- ZrCl3 [P6_3/mcm], (0001) in-plane biaxial strain of +0.8%: rev-vdW-DF2 computed band gap 0.00 eV
- TiSn2Se6 [P-3m1]: DFT (PBE) computed band gap 0.00 eV